Calculated properties

Pd5AgPt2Mg4 (C2/m) / r2SCAN / mean Pd–neighbor distance (12 nearest neighbors): 2.813 Å / mean Ag–neighbor distance (12 nearest neighbors): 2.796 Å
ZnMgSr2 (P4/mmm) / HISS / incompressibility: 21 GPa
Ga3PdSc2 (P6_3/mmc), neutral missing scandium atom, 36-atom cell / PBEsol / mean density of states in a window of roughly ±0.4 eV centred on E_F: 0.719 states/eV per atom
(010)-oriented BiTeS surface (C2/m), 4.3 Å film / PBEsol+D3 / VBM depth below vacuum: 4.51 eV
Hf3ZrSe6Te2 (Cm) / rVV10 / ΔE_f: -1.15 eV/atom
(10-10)-oriented V5Nb surface (P-3m1), 11.1 Å film / AM05 / work function Φ: 3.26 eV
ZnAgPO4 (I-4), tin incorporated on the phosphorus sublattice, 1 in 5 / PBEsol / net spin magnetisation per cell: 1 μ_B / highest spin magnetic moment among all atomic sites: 0.123 μ_B
(100)-oriented TcCoSr2O6 surface (I4/m), 8.2 Å film / HSE06 (remark: not the ground state) / magnetic moment per atom: 0.20 μ_B/atom
AgPdPtMg (Pmmm), neutral palladium-on-platinum antisite, 32-atom cell / r2SCAN+D3(BJ) / mean density of states in a window of roughly ±0.4 eV centred on E_F: 0.351 states/eV per atom
Zr2SeTe3, sheet / HSE06 / calculated energy gap between occupied and unoccupied states: 0.121 eV
Hg2Ba (Imma), neutral missing barium atom, 24-atom cell / r2SCAN+SOC / mean density of states in a window of roughly ±0.4 eV centred on E_F: 0.721 states/eV per atom
InAuSb (F-43m), neutral indium-on-gold antisite, 48-atom cell, from the pure elements / r2SCAN+D3(BJ)-ATM+SOC / defect formation energy: 0.70 eV